formula	symmetry	system	method	remark	isotropic ⁹¹Zr hyperfine coupling a [MHz]
monoclinic zirconium(IV) oxide	P21/c, monoclinic	N(O)–Ga(Zr), charge +3, spin 1/2, on the O site with 3 Zr at a mean 2.09 Å, about C1 symmetry, nucleus: Zr with 6 O at 2.00 to 2.29 Å and 1 N at 2.79 Å, 2.79 Å from the atom with the most spin	DD-PBE0 on HSE06 geometries	the isotropic part is numerically unsure by about 3 MHz; the isotropic part lacks core polarization	6.70